DFT results

Within hybrid DFT (HSE06), Al on Mg's site in Mg2ZnN2 (I4/mmm) (remark: further charges may be stable) is found to have an ε(+/0) − E_v of 1.29 eV and an E_c − ε(+/0) of 0.04 eV.